Simulation summary

* Hf3VCo4Si4 (#6): SevenNet-0 (machine-learned potential) average volume per atom 13.9 Å3/atom